{"formula": "alpha-aluminum oxide", "case": "La_Al, net spin moment: 2 μB for charge +2, 1 μB for charge +1", "xc": "hybrid DFT (HSE06)", "remark": "the carrier moves to other atoms on the way, and a lower barrier may exist; the carrier changes its orbital on the way; such barriers missed their lab check, and real ones can be far lower", "classical hole capture barrier at charge +1 from the configuration coordinate diagram [eV]": 0.14, "Marcus activation energy for hole capture by the defect in charge state +1 [eV]": 0.14}
{"formula": "silicon", "case": "Na_i–Au_Si, net spin moment: 1 μB for charge +1, 0 μB for charge 0", "xc": "HISS", "remark": "the spin is unsure; from an extrapolated curve; such barriers missed their lab check, and real ones can be far lower", "classical e⁻ capture barrier (CCD curve crossing, q_initial = +1) [eV]": 1.11, "classical hole capture barrier at charge 0 from the configuration coordinate diagram [eV]": 0.13}
{"formula": "cadmium telluride", "case": "V_Cd, net spin moment: 0 μB for charge 0, 1 μB for charge -1", "xc": "HISS", "remark": "one charge is never the lowest (negative U); one vibration describes it poorly; such barriers missed their lab check, and real ones can be far lower", "classical e⁻ capture barrier (CCD curve crossing, q_initial = 0) [eV]": 0.10}
{"formula": "anatase (titanium dioxide)", "case": "Y_Ti, net spin moment: 1 μB for charge 0, 0 μB for charge -1", "xc": "DD-r2SCAN", "remark": "the same atoms are lower as another defect; the host also self-traps holes; from an extrapolated curve; such barriers missed their lab check, and real ones can be far lower", "classical hole capture barrier at charge -1 from the configuration coordinate diagram [eV]": 0.01, "Marcus activation energy for hole capture by the defect in charge state -1 [eV]": 0.01}
{"formula": "germanium", "case": "N_Ge–C_Ge, net spin moment: 1 μB for charge 0, 0 μB for charge -1", "xc": "DFT (r2SCAN)", "remark": "from an extrapolated curve; such barriers missed their lab check, and real ones can be far lower", "classical hole capture barrier at charge -1 from the configuration coordinate diagram [eV]": 0.04}
{"formula": "HZO", "sg": "Pc, monoclinic", "case": "Sr_Hf, net spin moment: 1 μB for charge -1, 0 μB for charge -2", "xc": "DFT (r2SCAN)", "remark": "one charge is never the lowest (negative U); such barriers missed their lab check, and real ones can be far lower", "classical e⁻ capture barrier (CCD curve crossing, q_initial = -1) [eV]": 1.03}
{"formula": "gallium nitride", "case": "Mn_Ga–Ca_Ga, net spin moment: 4 μB for charge -1, 5 μB for charge -2", "xc": "DD-r2SCAN", "remark": "the pair isn't bound at some charges; from an extrapolated curve; such barriers missed their lab check, and real ones can be far lower", "classical hole capture barrier at charge -2 from the configuration coordinate diagram [eV]": 2.03}
{"formula": "InGaZnO4", "sg": "P2/m", "case": "Si on Ga's site next to interstitial F, with its cations ordered, net spin 1 μB at charge +1 and 0 μB at charge 0, in a metastable form at charge 0", "xc": "DFT (r2SCAN)", "remark": "the same atoms are lower as another defect; one vibration describes it poorly; one charge would lose its carrier to a band; from an extrapolated curve; such barriers missed their lab check, and real ones can be far lower", "classical hole capture barrier at charge 0 from the configuration coordinate diagram [eV]": 0.33}
{"formula": "beta-Ga2O3", "sg": "C2/m", "case": "P on O's site, on the O site with 3 Ga neighbours at a mean 1.91 Å, net spin 0 μB at charge +3 and 1 μB at charge +2, in a metastable form at charge +3", "xc": "DD-r2SCAN", "remark": "it has rearranged away from the named sites; a lower electronic state was found; one charge is never the lowest (negative U); one vibration describes it poorly; from an extrapolated curve; such barriers missed their lab check, and real ones can be far lower", "classical e⁻ capture barrier (CCD curve crossing, q_initial = +3) [eV]": 0.01, "Marcus barrier for electron capture in charge state +3 [eV]": 0.01}
{"formula": "monoclinic zirconium dioxide", "case": "Se_O, at the O site with 3 Zr neighbors (average distance 2.09 Å), spin moment 0 μB in the +4 charge state and 1 μB in the +3 charge state, with the +4 charge state in a metastable structure", "xc": "DD-r2SCAN", "remark": "it has rearranged away from the named sites; one charge is never the lowest (negative U); such barriers missed their lab check, and real ones can be far lower", "classical e⁻ capture barrier (CCD curve crossing, q_initial = +4) [eV]": 2.06, "Marcus barrier for electron capture in charge state +4 [eV]": 0.38}
{"formula": "m-hafnia", "case": "V_O–W_Hf, at the O site with 3 Hf neighbors (average distance 2.08 Å), spin moment 2 μB in the 0 charge state and 3 μB in the -1 charge state, with the 0 charge state in a metastable structure", "xc": "HISS", "remark": "such barriers missed their lab check, and real ones can be far lower", "classical e⁻ capture barrier (CCD curve crossing, q_initial = 0) [eV]": 0.07, "Marcus barrier for electron capture in charge state 0 [eV]": 0.06}
{"formula": "zinc-blende SiGe", "sg": "F-43m, cubic", "case": "Au_Si, ordered alloy, total magnetic moment 2 μB for q = +1 and 1 μB for q = 0", "xc": "DFT (r2SCAN)", "remark": "the spin is unsure; a lower electronic state was found; such barriers missed their lab check, and real ones can be far lower", "classical hole capture barrier at charge 0 from the configuration coordinate diagram [eV]": 0.00, "Marcus activation energy for hole capture by the defect in charge state 0 [eV]": 0.00}
{"formula": "rhombohedral perovskite LAO", "case": "Ti_Al, net spin moment: 0 μB for charge +1, 1 μB for charge 0", "xc": "DFT (r2SCAN)", "remark": "such barriers missed their lab check, and real ones can be far lower", "classical e⁻ capture barrier (CCD curve crossing, q_initial = +1) [eV]": 0.00, "Marcus barrier for electron capture in charge state +1 [eV]": 0.00, "classical hole capture barrier at charge 0 from the configuration coordinate diagram [eV]": 1.90, "Marcus activation energy for hole capture by the defect in charge state 0 [eV]": 1.97}
{"formula": "beta-silicon nitride", "sg": "P63/m, hexagonal", "case": "V_N–O_N, N sites: CN = 3 to Si, d_avg = 1.73 Å, and CN = 3 to Si, d_avg = 1.74 Å, M = 0 μB (q = 0), 1 μB (q = -1), metastable at q = 0", "xc": "DD-r2SCAN", "remark": "from an extrapolated curve; such barriers missed their lab check, and real ones can be far lower", "classical e⁻ capture barrier (CCD curve crossing, q_initial = 0) [eV]": 1.07}
{"formula": "gallium phosphide", "case": "V_P, net spin moment: 1 μB for charge -2, 0 μB for charge -3", "xc": "DFT (r2SCAN)", "remark": "one charge is never the lowest (negative U); the same atoms are lower as another defect; the carrier changes its orbital on the way; such barriers missed their lab check, and real ones can be far lower", "classical e⁻ capture barrier (CCD curve crossing, q_initial = -2) [eV]": 0.05, "Marcus barrier for electron capture in charge state -2 [eV]": 0.05, "Marcus activation energy for hole capture by the defect in charge state -3 [eV]": 1.15}
{"formula": "wurtzite beryllium oxide", "sg": "P63mc, hexagonal", "case": "B_Be, net spin moment: 1 μB for charge 0, 0 μB for charge -1", "xc": "HISS", "remark": "one charge is never the lowest (negative U); such barriers missed their lab check, and real ones can be far lower", "classical e⁻ capture barrier (CCD curve crossing, q_initial = 0) [eV]": 0.06, "Marcus barrier for electron capture in charge state 0 [eV]": 0.04, "Marcus activation energy for hole capture by the defect in charge state -1 [eV]": 2.18}
{"formula": "cubic yttria", "sg": "Ia-3, cubic", "case": "Sb_Y, at the Y site with 6 O neighbors (average distance 2.28 Å), spin moment 0 μB in the 0 charge state and 1 μB in the -1 charge state, with the -1 charge state in a metastable structure", "xc": "DFT (r2SCAN)", "remark": "one charge is never the lowest (negative U); from an extrapolated curve; such barriers missed their lab check, and real ones can be far lower", "classical e⁻ capture barrier (CCD curve crossing, q_initial = 0) [eV]": 0.21, "Marcus barrier for electron capture in charge state 0 [eV]": 0.18}
{"formula": "hexagonal La2O3", "sg": "P-3m1", "case": "C on O's site, net spin 2 μB at charge +2 and 1 μB at charge +1", "xc": "hybrid DFT (HSE06)", "remark": "one charge is never the lowest (negative U); from an extrapolated curve; such barriers missed their lab check, and real ones can be far lower", "classical e⁻ capture barrier (CCD curve crossing, q_initial = +2) [eV]": 0.39}
{"formula": "aluminum arsenide", "case": "V_Al, N↑ − N↓ equivalent to 2 μB at q = +1 and 3 μB at q = 0, higher-lying local minimum at q = +1", "xc": "DD-r2SCAN", "remark": "the same atoms are lower as another defect; may be a broken-symmetry spin state; the spin is unsure; such barriers missed their lab check, and real ones can be far lower", "classical hole capture barrier at charge 0 from the configuration coordinate diagram [eV]": 0.00, "Marcus activation energy for hole capture by the defect in charge state 0 [eV]": 0.00}
{"formula": "bixbyite indium(III) oxide", "sg": "Ia-3, cubic", "case": "V_In–Ga_In, on In bonded to 6 O at 2.19 Å on average and In bonded to 6 O at 2.19 Å on average, magnetization 3 μB per cell at charge +2 and 2 μB per cell at charge +1", "xc": "DFT (r2SCAN)", "remark": "the same atoms are lower as another defect; the carrier changes its orbital on the way; such barriers missed their lab check, and real ones can be far lower", "classical e⁻ capture barrier (CCD curve crossing, q_initial = +2) [eV]": 1.69}
{"formula": "wurtzite ZnO", "sg": "P63mc", "case": "Ru on Zn's site, net spin 4 μB at charge +2 and 5 μB at charge +1, in a metastable form at charge +2", "xc": "DFT (r2SCAN)", "remark": "one vibration describes it poorly; such barriers missed their lab check, and real ones can be far lower", "classical hole capture barrier at charge +1 from the configuration coordinate diagram [eV]": 0.47}
{"formula": "α-quartz SiO2", "sg": "P3221", "case": "F on O's site next to Mg on Si's site, net spin 1 μB at charge +2 and 0 μB at charge +1", "xc": "DD-r2SCAN", "remark": "it has rearranged away from the named sites; such barriers missed their lab check, and real ones can be far lower", "classical hole capture barrier at charge +1 from the configuration coordinate diagram [eV]": 0.07, "Marcus activation energy for hole capture by the defect in charge state +1 [eV]": 0.05}
{"formula": "cubic AsB", "case": "B-site Cu, spin state with total moment 2 μB for defect charge 0 and 1 μB for defect charge -1", "xc": "hybrid DFT (HSE06)", "remark": "the spin is unsure; the carrier changes its orbital on the way; from an extrapolated curve; such barriers missed their lab check, and real ones can be far lower", "classical hole capture barrier at charge -1 from the configuration coordinate diagram [eV]": 0.28}
{"formula": "ZnTe", "sg": "F-43m", "case": "Sn on Zn's site, net spin 1 μB at charge +1 and 0 μB at charge 0", "xc": "hybrid DFT (HSE06)", "remark": "such barriers missed their lab check, and real ones can be far lower", "classical e⁻ capture barrier (CCD curve crossing, q_initial = +1) [eV]": 0.79, "Marcus barrier for electron capture in charge state +1 [eV]": 0.79, "classical hole capture barrier at charge 0 from the configuration coordinate diagram [eV]": 0.79, "Marcus activation energy for hole capture by the defect in charge state 0 [eV]": 0.57}